- ordered HgS₀.₇₅Se₀.₂₅ (I4/mmm): r2SCAN D_calc 9.355 g cm⁻³, average nearest-neighbor distance ⟨d_NN⟩ 2.748 angstrom, a 5.596 angstrom, unit-cell parameter c 11.08 angstrom, ⟨d⟩ from the Hg site to its 6 NNs 2.789 angstrom